Al(OiPr)3 adsorbed on bare Cu(111) (coverage 0.67 × 10¹⁴ cm⁻², molecular state) was studied in r2SCAN+rVV10, where its q_ads (Bader, net) equals 0.01 e and its work function change upon adsorption equals -0.71 eV.
Within RPBE//rev-vdW-DF2, CHCHCHCHC* dissociation into CHCHCH* and CHC* on the Al/Ni-terminated NiAl(110) surface is found to have an activation energy from the adsorbed reactant of 1.55 eV.
A Hᵢ center in rhombohedral lanthanum aluminate (space group R3̄c) (lowest formation energy configuration for each q) was studied in HSE06 hybrid DFT (remark: rough, as the host's stress is far from linear; not checked against measurements), where its pressure coefficient of the energy separation from the VBM up to the (+1/-1) level equals 7 meV/GPa and its d[E_C − ε(+1/-1)]/dP equals -16 meV/GPa.
Within transition-state theory on PBE0-D3(BJ) on r2SCAN+rVV10 geometries, one He atom in fluorosilicate glass (SiOF) with 7 atomic percent fluorine (model composition Si₃₆F₈O₆₈) (remark: not checked against measurements; the glass is a bond-switching model; uncertain by an order of magnitude or more; a real film may be far more permeable) is found to have a common logarithm of the infinite-dilution permeability in mol m⁻¹ s⁻¹ Pa⁻¹ at T = 25 °C (median of 5 supercells) of -16.0, a common logarithm of the infinite-dilution permeability in mol m⁻¹ s⁻¹ Pa⁻¹ at T = 200 °C (median of 5 supercells) of -14.9, a common logarithm of the infinite-dilution permeability in mol m⁻¹ s⁻¹ Pa⁻¹ at T = 400 °C (median of 5 supercells) of -14.3 and a common logarithm of the infinite-dilution permeability in mol m⁻¹ s⁻¹ Pa⁻¹ at T = 900 °C (median of 5 supercells) of -13.6.
AlHBr₂(a) → AlHBr(a) + Br(a) on the Al-terminated (110) face of Al₃Ti was studied in r2SCAN+rVV10//rev-vdW-DF2 (remark: this method puts whole depositions too far uphill), where its reaction energy with each species adsorbed separately equals 0.31 eV.
gaseous SiF3(NHMe) (name: trifluoro(methylamino)silane) was studied in ωB97X-D3(BJ), where its zero-point energy equals 1.761 eV.
The reaction [C6H13S]* + Ru(tmm)(CO)3 → [C6H13S]Ru(tmm)(CO)2* + CO (Ru(tmm)(CO)3 = tricarbonyl(trimethylenemethane)ruthenium) at a full inhibitor layer of hexanethiol (bound by HexSH → C6H13S* + ½ H2; 5.7 per nm²) on bare Ru(0001) (1.57 nm² cell, gas at 10 Pa) was studied in transition-state theory on rev-vdW-DF2//r2SCAN+rVV10 (remark: not checked against measurements; a higher saddle may lie on the way; from a constrained structure, not a true saddle; with estimated vibrations), where its Arrhenius activation energy referenced to the adsorbed state at 250 °C equals 2.80 eV, its log k (base 10, k in s⁻¹) for the surface reaction from the adsorbed state at 250 °C equals -14.5 and its log10 of the probability of reaction per gas-surface collision at 250 °C equals -30.7.
Si₃Ge in the P-4m2 structure with 4.17% Te occupancy of the Si sublattice (1.5×10²¹ cm⁻³) (ordered alloy, periodic array of neutral dopants, site beside 2 Si and 2 Ge, at the undoped r2SCAN lattice, site symmetry mm2, no spin-orbit coupling) was studied in LAK on r2SCAN geometries (remark: the same calculation in HSE06 missed its lab check; another form is close in energy, and other methods may prefer it), where its theoretical band gap change of the undoped host at the same electron concentration in a jellium background equals -0.006 eV.
the gas-phase dissociative ionization e⁻ + ZnMe(iBu) → Zn(iBu) + CH3⁺ + 2 e⁻ was studied in r2SCAN-D4//ωB97X-D3(BJ) (remark: not checked against measurements), where its thermodynamic energy threshold E_thr at 0 K equals 13.03 eV.
The reaction Si-O + HF → Si-F + H-O of one molecule with one Si-O bond in amorphous SiO2 of ordinary density, built by bond switching (at one 1.64 Å bond picked for a low product, with the attacked Si bonded to 4 O, and the leaving O to 2 Si at an angle of 143° to the bond) was studied in PBE0-D3(BJ) on r2SCAN+rVV10 geometries (remark: the same calculation in r2SCAN+rVV10 missed its lab check on reaction energies; the glass is a bond-switching model), where its ΔE_r with respect to the isolated gas molecule and the empty glass host (exothermic if < 0) equals -1.15 eV.
Within PBEsol on HSE06 geometries, a P_{Si} center in sinoite (disilicon dinitride oxide) (charge 0, spin 1/2, about C1 symmetry, nucleus: Si with 1 O at 1.62 Å and 3 N at 1.71 to 1.73 Å, 3.02 Å from the atom with the most spin) (remark: this charge is never the stable one; the isotropic part lacks core polarization) is found to have a Fermi-contact hyperfine coupling a for silicon-29 of -34.2 MHz and a ²⁹Si dipolar hyperfine coupling T (A∥ = a_iso + 2T) of -2.14 MHz.
an adlayer of SiH₃ on the Si-terminated (101̄2) surface of NbSi₂ (periodic surface cell of 1.53 square nanometres) was studied in rev-vdW-DF2 (remark: not checked against measurements; the surface itself rearranges; at best metastable in rev-vdW-DF2), where its E_form per adsorbate (mean, 8.5 nm⁻², reference states SiH₄(g), H₂(g)) equals -0.40 eV.